## HfO2 [Pca21], titanium–magnesium defect pair (Ti_Hf–Mg_Hf), charge -1, spin 1/2, about C1 symmetry, nucleus: O with 3 Hf at 2.05 to 2.15 Å, 2.76 Å from the atom with the most spin
DD-PBE0 on HSE06 geometries results
remark: this charge is never the stable one; the electron may be partly the host's own
isotropic ¹⁷O hyperfine coupling a: -4.91 MHz
axial ¹⁷O hyperfine coupling b (A∥ = a + 2b): -4.36 MHz
quadrupole coupling eQVzz/h of ¹⁷O: 2.30 MHz
net spin on the atom (in its Voronoi cell): 0.023 electrons